formula  case  theory  remark  result
OH-terminated amorphous HfO₂ (6.7 OH nm⁻²)  reaction O-H* + Hf(NMe2)4 → O-Hf(NMe2)3* + HNMe2 (Hf(NMe2)4 = tetrakis(dimethylamido)hafnium) at a full inhibitor layer of butanoic acid (bound by nPrCOOH + OH* → C4H7O2* + H2O; 5.0 per nm²), 1.19 nm² cell, gas at 10 Pa  transition-state theory on rev-vdW-DF2//r²SCAN+rVV10  not checked against measurements; from a constrained structure, not a true saddle; one patch of a glass that a learned potential made; the final products' energy is unknown; with estimated vibrations  log10(r_net / s⁻¹) per site at 150 °C, competing reactions neglected -73.5; log10(r_net / s⁻¹) per site at 250 °C, competing reactions neglected -60.5; log10(r_net / s⁻¹) per site at 350 °C, competing reactions neglected -51.6
bare ruthenium(0001)  reaction Ru(acac)2(CO)2 → Ru(acac)2(CO)* + CO* (Ru(acac)2(CO)2 = bis(acetylacetonato)dicarbonylruthenium) at a full inhibitor layer of butanethiol (bound by BuSH → C4H9S* + ½ H2; 5.7 per nm²), less one molecule per cell,, 1.57 nm² cell, gas at 10 Pa  transition-state theory on r²SCAN+rVV10  not checked against measurements; a higher saddle may lie on the way; from a constrained structure, not a true saddle; the inhibitors move aside, over an unknown barrier; with estimated vibrations  Arrhenius parameter Ea for the rate constant from the adsorbed state at 250 °C 2.40 eV; log10 of the prefactor of the reaction from the adsorbed state in s⁻¹ at 250 °C 11.4; log10[k(250 °C)/s⁻¹] for the adsorbed precursor state reacting -11.8; log10(r_fwd / s⁻¹) per site at 250 °C, reverse reaction neglected -20.1
methylated amorphous SiO2 (a model of SiOCH), with 2.8 Si-CH3 and 1.4 OH per nm²  reaction O-H* + Ru(EtCp)(dmpd) → O-Ru(EtCp)* + Hdmpd (Ru(EtCp)(dmpd) = (2,4-dimethylpentadienyl)(ethylcyclopentadienyl)ruthenium) at a full inhibitor layer of bis(dimethylamino)dimethylsilane (bound by SiMe2(NMe2)2 + H* → SiC4H12N* + C2H7N; 0.7 per nm²), 1.45 nm² cell  optB88-vdW//r²SCAN+rVV10  not checked against measurements; a spectator ligand has slipped on or left its metal; one patch of a glass that a learned potential made; the slab may have a lower form; the top may be a constrained point on the way into the layer  energy of the transition state with respect to the separated reactants 0.68 eV; TS energy on the inhibited surface relative to that on the uninhibited surface, each at its best site 0.56 eV
bare molybdenum(110)  reaction MoF6 → MoF4* + F* + F* at a full inhibitor layer of trimethoxy(propyl)silane (bound by Si(nPr)(OMe)3 → SiC5H13O2* + CH2O* + ½ H2; 2.0 per nm²), less one molecule per cell,, 1.54 nm² cell, gas at 10 Pa  transition-state theory on r²SCAN+rVV10  not checked against measurements; an upper limit; with estimated vibrations  log10 of the reactive sticking coefficient at 400 °C 0.0
bare tungsten(110)  reaction Y(MeCp)3 → C18H20Y* + H* (by C-H scission; Y(MeCp)3 = tris(methylcyclopentadienyl)yttrium) at a full inhibitor layer of (dimethylamino)trimethylsilane (bound by SiMe3(NMe2) → SiC5H14N* + ½ H2; 2.0 per nm²), less one molecule per cell,, 1.48 nm² cell  r²SCAN+rVV10  -  Bader net atomic charge of the reacting W at the saddle point 0.19 e; Bader net atomic charge of the reacting C at the saddle point -0.47 e; Bader net atomic charge of the reacting H at the saddle point -0.14 e
bare TiN(100) surface  reaction [C5H4N]* + Mo(cht)(CO)3 → [C5H4N]Mo(cht)(CO)2* + CO (Mo(cht)(CO)3 = tricarbonyl(cycloheptatriene)molybdenum) at a full inhibitor layer of pyridine (bound by pyridine → C5H4N* + ½ H2; 4.5 per nm²), 1.78 nm² cell  rev-vdW-DF2//r²SCAN+rVV10  not checked against measurements; from a constrained structure, not a true saddle; its electronic state is in doubt  energy barrier with respect to the adsorbed state 5.84 eV
Si₀.₅Ge₀.₅(100) with Si-OH and Ge-H on every dimer, zigzagging between the two sides of the row  reaction O-H* + Hf(NMe2)4 → O-Hf(NMe2)3* + HNMe2 (Hf(NMe2)4 = tetrakis(dimethylamido)hafnium), 1.22 nm² cell, gas at 10 Pa  transition-state theory on rev-vdW-DF2//r²SCAN+rVV10  this method missed its lab check on sticking probabilities; an upper limit; no saddle was found; one random arrangement of the alloy  log10 of the reactive sticking coefficient at 250 °C 0.0
bare copper(100)  MoCl5 adsorbed, 1.01 nm² cell, gas at 10 Pa  transition-state theory on optB88-vdW//r²SCAN+rVV10  not checked against measurements  log10(θ) at adsorption-desorption equilibrium for the intact molecule, 250 °C, reactions ignored 0.0
a-Si₃N₄ with an areal density of 4.3 per nm² for NH₂ and 4.3 per nm² for NH  reaction N-H* + Hf(NMe2)4 → N-Hf(NMe2)3* + HNMe2 (Hf(NMe2)4 = tetrakis(dimethylamido)hafnium) at a full inhibitor layer of octylphosphonic acid (bound by OctPO3H2 + NH2* → PC8H18O3* + NH3; 4.3 per nm²), less one molecule per cell,, 1.16 nm² cell, gas at 10 Pa  transition-state theory on r²SCAN+rVV10  not checked against measurements; from a constrained structure, not a true saddle; its edge-sharing tetrahedra may be unusually reactive; one patch of a glass that a learned potential made; the final products' energy is unknown; the reference layer relaxed to a lower form; the slab has a lower form; with estimated vibrations  log10(r_net / s⁻¹) per site at 150 °C, competing reactions neglected -59.6; log10(r_net / s⁻¹) per site at 250 °C, competing reactions neglected -49.5; log10(r_net / s⁻¹) per site at 350 °C, competing reactions neglected -42.6
Si(100)-(2×1), with one NH2 and one H on each dimer, and every NH2 on the same side of the row versus amorphous SiO2 with 4.1 OH per nm²  initial uptake of RuO4 with no inhibitor, precursor at 10 Pa  transition-state theory on r²SCAN+rVV10 (no better than guessing on published processes)  this method missed its lab check on sticking probabilities; first steps on ideal surfaces, not a film's selectivity; one patch of a glass that a learned potential made; the limits are for a further step that takes 1 s or no time; the slab has a lower form; this approach missed its lab check on selectivity  lower bound of log10(rN-Si/r_SiO₂) at 150 °C 11.3; lower bound of log10(rN-Si/r_SiO₂) at 250 °C 10.0; lower bound of log10(rN-Si/r_SiO₂) at 350 °C 9.0; upper-bound log10 rate selectivity, uptake on nitrided Si over uptake on SiO₂, at 150 °C 23.4; upper-bound log10 rate selectivity, uptake on nitrided Si over uptake on SiO₂, at 250 °C 22.0; upper-bound log10 rate selectivity, uptake on nitrided Si over uptake on SiO₂, at 350 °C 21.1
amorphous Al2O3 with 7.2 OH per nm²  trimethylindium adsorbed on a full inhibitor layer of (dimethylamino)trimethylsilane (bound by SiMe3(NMe2) + H* → SiC3H9* + C2H7N; 2.7 per nm²), less one molecule per cell,, 1.11 nm² cell  optB88-vdW//r²SCAN+rVV10  not checked against measurements; one patch of a glass that a learned potential made; the slab has a lower form  molecular E_ads, negative for exothermic adsorption -1.36 eV